HSE06 with spin-orbit coupling where it matters, at 300 K predicts that Be2P2SeSn (I-4m2) has a density-of-states mass of the electrons in HSE06 of 1.13 mₑ.